Computed values

optB88-vdW//r2SCAN+rVV10 gives Co(CO)3(NO) adsorbed on a full inhibitor layer of (dimethylamino)trimethylsilane (bound by SiMe3(NMe2) + H* → SiC3H9* + C2H7N; 0.7 per nm²) on methylated amorphous SiO2 (a model of SiOCH), with 2.8 Si-CH3 and 1.4 OH per nm² (1.45 nm² cell) (remark: not checked against measurements; one patch of a glass that a learned potential made; the slab may have a lower form) a molecular adsorption energy, E(surface + molecule) − E(surface) − E(molecule) of -0.73 eV.
optB88-vdW//r2SCAN+rVV10 gives bis(cyclopentadienyl)nickel adsorbed on non-crystalline Si$_{3}$N$_{4}$ with 4.3 surface NH$_{2}$ and 4.3 surface NH per square nanometer (1.16 nm² cell) (remark: not checked against measurements; one patch of a glass that a learned potential made; the slab has a lower form) a molecular adsorption energy, E(surface + molecule) − E(surface) − E(molecule) of -0.82 eV.